* the aqueous reaction H3PO4 + SiH(OH)2(NHSiH3) → SiH3(NH2) + P(O)(OH)2(OSiH(OH)2), undissociated molecules at 1 mol/L in pure water, no explicit solvent: r2SCAN-D4/SMD//B3LYP-D4 (remark: checked against only a few measurements) reaction Gibbs energy ΔrG at 25 °C -31.1 kJ/mol
* isolated neutral Ti–Nb atom pair, lowest electronic state found, spin-unrestricted: scalar-relativistic Hartree-Fock (remark: unlike r2SCAN's) net unpaired electron count at an internuclear distance of 1.4 Å 3, net unpaired electron count at an internuclear distance of 1.5 Å 3
* gaseous GeN⁻, singlet, anion of: germanium mononitride: ωB97X-D3(BJ) zero-point vibrational energy (ZPVE) 0.065 eV, harmonic wavenumber (ωe) 1043 cm^-1
* Si–O bond cleavage in Si(OH)F₂-OSiH₃ (a cluster model of SiO₂) by aqueous NH₂OH attacking through its O atom, 3 further explicit waters, etchant at 1 mol/L, associative path: PBE0-D3(BJ)/SMD//B3LYP-D4 (remark: this method missed its lab check) Gibbs free energy barrier at 25 °C (largest rise from the reactants or any preceding minimum, including off-path minima) 65.7 kJ/mol, log10 of the reaction rate per bond in 1/s from the Eyring equation at 25 °C with 1 M etchant 1.3
* cubic RuAl (space group Pm3̄m), ledge along [011] on the (100) surface terminated by the Al layer, unreconstructed, one layer high, from the vicinal (2 -1 1) surface with terraces 4.2 Å wide, lowest-energy edge termination in PBEsol at midway chemical potentials, whose least coordinated atom is Al with 6 neighbours, stoichiometric, for the Al atom with 13 neighbours within 3.09 Å: PBEsol atomic shift from the bulk-truncated position perpendicular to the vicinal plane (positive toward the vacuum) -0.02 Å, average change from bulk in the lengths of bonds to neighboring atoms -0.8 %
* Si (Fd-3m) with Te on 0.781% of the Si sites (3.9×10²⁰ cm⁻³), periodic array of neutral dopants, at the undoped r2SCAN lattice, no spin-orbit coupling: TASK on r2SCAN geometries (remark: the same calculation in HSE06 missed its lab check) calculated bandgap shift of the undoped host with the same number of added electrons and a uniform compensating background -0.018 eV, optical effective mass m*_opt of the dopant-free host with as many extra electrons and a uniform neutralizing background 0.347 m0, Drude plasma frequency of the pristine host with the same electron concentration and a uniform compensating background 1.75 eV
* alpha-AlF₃ (space group R3̄c), arsenic at the aluminum position, in the growth that favours it most, with chemical potentials relative to the elements of 0 eV for As and -6.41 eV for Al: r2SCAN with HSE06 band edges (remark: an unsure finite-size correction; not checked against measurements) formation energy (charge +2, Fermi level at VBM) -5.32 eV, formation energy (charge -2, Fermi level at VBM) 19.72 eV, formation energy (charge -3, Fermi level at VBM) 29.70 eV, formation energy (charge -4, Fermi level at VBM) 40.63 eV
* reaction Mo((CH3)3CN)2(N(CH3)2)2* → Mo(CH3C(CH2)(CH3)N)((CH3)3CN)(N(CH3)2)2* + H* on Mo/N-terminated β-Mo2N(001): optB88-vdW//rev-vdW-DF2 (remark: the same calculation in rev-vdW-DF2 missed its lab check; the program warned about an electronic state) ETS − EIS, with the adsorbed reactant as initial state 0.82 eV, apparent activation energy relative to the gas-phase reactant -4.77 eV
* wurtzite ZnO (space group P6₃mc), zinc monovacancy neighboring nitrogen at the oxygen position, charge 0, spin 1/2, about C1 symmetry, nucleus: Zn with 3 O at 1.96 to 1.99 Å and 1 N at 1.99 Å, 1.99 Å from the atom with the most spin: r2SCAN on HSE06 geometries (remark: this charge is never the stable one; the sign means little, as η is near 1) eQV_zz/h (⁶⁷Zn) 16.9 MHz
* the reaction Cu(hfac)2* → Cu(CF3C(O)CC(CF3)O)(hfac)* + H* on Al-terminated θ-CuAl2(001) precovered with 2.7 CH3 per nm², 1.83 nm² cell, hfac: hexafluoroacetylacetonate: harmonic transition-state theory on RPBE//rev-vdW-DF2 (remark: the barrier may be too high, as the path starts above the reactants' lowest state; the surface itself rearranges; may be too fast, as any rise to the separated fragments isn't counted) log10 of the reactive sticking probability at 300 °C, assuming no blocking by the layer -6.9
* amorphous oxide with a metal composition of In:Ga:Zn = 4:1:1, In atom (bonded to 5 O; 3.92 Å from the defect) at an O vacancy holding two H (charge 0; as two H on metals; the missing O was bonded to 3 In and 1 Ga; nearest metals In at 2.2 Å, In at 2.2 Å, In at 2.2 Å, Ga at 2.3 Å and In at 3.1 Å): r2SCAN (remark: not checked against measurements; a learned potential made the glass; with the core hole its sign may differ) initial-state In 1s core-level shift (CLS) from the mean In binding energy in the defect-free film 0.05 eV, initial-state indium 1s core-electron binding energy minus that of the same atom without the defect 0.10 eV
* amorphous Al2O3, reaction Al-O + H2 → Al-H + H-O of one molecule with one Al-O bond, at one 1.72 Å bond picked for a low transition state, with the attacked Al bonded to 4 O, and the leaving O to 3 Al at angles of 127° and 148° to the bond: r2SCAN+rVV10 (remark: barely checked against measurements; a learned potential made the glass; other bonds change too; probably about 0.2 eV too low, to judge by coupled cluster on molecules; the search is unsure in glasses with a metal; the attacked bond doesn't fully break; includes a lasting rearrangement of the glass; a higher saddle may lie on the way) reaction barrier measured from the free molecule and the empty glass 1.01 eV
* amorphous HfO₂ bearing 6.7 OH groups per square nanometer, S atom (bonded to H and C, and to Hf of the surface) of intact adsorbed MeSH, coverage 0.84 per nm²: HSE06 ΔSCF on r2SCAN+rVV10 geometries (remark: not checked against measurements; one small patch, and a learned potential made the glass) core-level S 2p3/2 binding-energy shift (relative to S bonded to H and C in gaseous MeSH) -0.94 eV
* elementary step RhCl(CO)₂* → RhCl(CO)* + CO* on RhAl(110) with mixed Al/Rh termination: rev-vdW-DF2 (remark: it probably has a faster way to split) length of the breaking Rh-C bond in the transition state 2.32 Å, TS imaginary mode frequency with a frozen slab (absolute value) 93 cm^-1, transition-state net Bader charge of the adsorbate -1.25 e, ΔZPE‡ (forward) -0.02 eV
* Σ31 (7-32)[11-2] symmetric tilt grain boundary in fcc Rh: r2SCAN shortest Rh–Rh interatomic distance 2.40 Å
* Ru (space group P63/mmc), in shear on (10-10) along [-12-10], other stresses relaxed: r2SCAN energy increase ΔE relative to the unsheared crystal at 1.4% shear strain 1.7 meV atom⁻¹, energy increase ΔE relative to the unsheared crystal at 3.5% shear strain 10.4 meV atom⁻¹, energy increase ΔE relative to the unsheared crystal at 7% shear strain 41.0 meV atom⁻¹, energy increase ΔE relative to the unsheared crystal at 10.5% shear strain 89.3 meV atom⁻¹